According to r2SCAN on HSE06 geometries, V_Al in α-alumina (charge -2, spin 1/2, about C1 symmetry, nucleus: Al with 6 O at 1.83 to 1.95 Å, 1.87 Å from the atom with the most spin) has a ²⁷Al quadrupolar coupling constant of -1.51 MHz and a Voronoi spin population of the atom of -0.007 electrons.